First-principles data

| crystal | symmetry | method | mean interband ε2 from 800 to 2500 nm |
|---|---|---|---|
| ZnAg$_6$ | R$\bar{3}$m | r2SCAN meta-GGA | 8.1 |